DFT results

| Crystal | Space group | System | Functional | Remark | Result |
|---|---|---|---|---|---|
| 2H-MoS2 | - | Cl at an interstitial site (Cl_i) | r2SCAN+rVV10 with HSE06 band edges | a lower state may be missing | q_max (stable charge states) 1 e; lowest stable charge state q -1 e |
| ordered Hf0.5Zr0.5O2 | Cmmm, no. 65 | Sb-on-Hf substitution (Sb_Hf) | r2SCAN with HSE06 band edges | this method missed its lab check | q_max (stable charge states) 1 e; lowest stable charge state q -1 e |
| trigonal YOF | - | Ti at an interstitial site (Ti_i) | r2SCAN with HSE06 band edges | a lower state may be missing; a further charge may be stable | q_max (stable charge states) 4 e; lowest stable charge state q 0.00 e |
| wurtzite GaN | - | B-on-N substitution (B_N) | HSE | a further charge may be stable | q_max (stable charge states) 4 e; lowest stable charge state q -2 e |
| Ta3N5 | Cmcm, no. 63 | Si at an interstitial site (Si_i) | DD-RSH-CAM | a further charge may be stable; a lower state may be missing; this method missed its lab check | q_max (stable charge states) 4 e; lowest stable charge state q 0.00 e |
| β-MoSi2 | P6222 | interstitial C | r2SCAN with HSE06 band edges | a lower state may be missing; a charge may not be stable; a further charge may be stable; this method missed its lab check | q_max (stable charge states) 0.00 e; lowest stable charge state q -2 e |
| h-BN | - | Sn-on-B substitution (Sn_B) | HSE | this method missed its lab check | q_max (stable charge states) 1 e; lowest stable charge state q -1 e |
| ordered Ga0.125Al0.875N | Cm, no. 8 | La-on-Ga substitution (La_Ga), ordered phase of the alloy | HSE | - | q_max (stable charge states) 1 e; lowest stable charge state q 0.00 e |
| Cr on W's site beside a vacancy of S in free-standing monolayer 2H-WS2 | - | - | dielectric-dependent range-separated hybrid r2SCAN | - | upper end of the range of stable charges 1 e; minimum stable defect charge q_min -1 e |
| bixbyite In2O3 | Ia-3, no. 206 | Hf-on-In substitution (Hf_In), 24d site, 6-fold O coordination, mean distance 2.19 Å | r2SCAN with HSE06 band edges | a further charge may be stable; this method missed its lab check | q_max (stable charge states) 1 e; lowest stable charge state q 0.00 e |
| sellaite (MgF2) | - | Li-on-Mg substitution (Li_Mg) | r2SCAN with HSE06 band edges | a further charge may be stable; this method missed its lab check | q_max (stable charge states) 0.00 e; lowest stable charge state q -1 e |
| ZrSiO4 | I41/amd | Zn on Zr's site | DD-RSH-CAM | a further charge may be stable | q_max (stable charge states) 0.00 e; lowest stable charge state q -2 e |
| monoclinic ZrO2 | - | Al-on-Zr substitution (Al_Zr) | r2SCAN with HSE06 band edges | this method missed its lab check | q_max (stable charge states) 1 e; lowest stable charge state q -1 e |
| o-HfO2 | Pca21, no. 29 | B at an interstitial site (B_i) | DD-RSH-CAM | a lower state may be missing; this method missed its lab check | q_max (stable charge states) 3 e; lowest stable charge state q -1 e |
| ScAl7N8 | Cm | S on N's site, an ordered alloy, on the 2a site with 4 Al neighbours at a mean 1.94 Å | DD-RSH-CAM | a lower state may be missing; a further charge may be stable; this method missed its lab check | q_max (stable charge states) 1 e; lowest stable charge state q 0.00 e |
| α-GeSe | - | As-on-Ge substitution (As_Ge) | HSE | this method missed its lab check | q_max (stable charge states) 1 e; lowest stable charge state q -1 e |